Computed values

Task: estimate the PET-OMAD-S+D3(BJ) (machine-learned potential) result for MgLi2SiSTe3 (No. 8).
Answer: G_Hill 10.99 GPa, Young's modulus (Voigt–Reuss–Hill average) 29.90 GPa, highest Γ-point phonon frequency of the simulation cell 477.6 1/cm, Poisson's ratio (Voigt–Reuss–Hill average) 0.360, longitudinal wave velocity of the polycrystalline aggregate 3.577 km s⁻¹ and polycrystalline transverse sound velocity 1.671 km s⁻¹

Q: What does DFT (PBEsol) give for a neutral S vacancy (next to 2 Co, 1 Cr and 1 Mg) in MgCoCrS4 (Imma) (28-atom cell)?
A: The net spin magnetic moment per cell is 12 μ_B and the maximum atom-resolved spin moment is 2.784 μ_B.

Task: estimate the DFT (r2SCAN) result for a neutral P-site vacancy (VP) (site 3 of 3) in La6P5S (No. 12) (calculated in a cell of 36 atoms).
Answer: average outward displacement of the defect's nearest neighbors 0.076 Å and maximum atomic displacement in the host lattice 0.083 Å

Task: estimate the hybrid DFT (HSE06) result for Nb2IrPd (No. 123) (remark: doubtful: it includes the strain energy of another functional's geometry).
Answer: enthalpy of formation -0.54 eV/atom

Q: What does MS0 give for neutral antisite Mg on the Si sublattice (MgSi) (5-fold site) in Sr2MgPd4Si3 (No. 115) (40-atom simulation cell, with respect to the elemental phases) (remark: doubtful: it includes the strain energy of another functional's geometry)?
A: The formation energy E_f is 0.18 eV.

Task: estimate the hybrid DFT (HSE06) result for the (001) facet of WTiO4 (No. 4) (5.1 Å thick film).
Answer: theoretical smallest valence-to-conduction band gap at the same k-point 1.361 eV

Q: What does PET-OMAD-S (machine-learned potential) give for the (010) facet of GaAlBAs3 (No. 8) (5.6 Å thick film)?
A: The surface formation energy is 0.74 J/m^2.

Q: What does DFT (r2SCAN) give for the (110) facet of Y3Ag8 (No. 12) (7.6 Å thick film) (remark: doubtful: the cells may differ in a second way, such as a distortion that only some of them made, so their differences needn't come from the stated change)?
A: The surface formation energy is 0.94 J/m^2.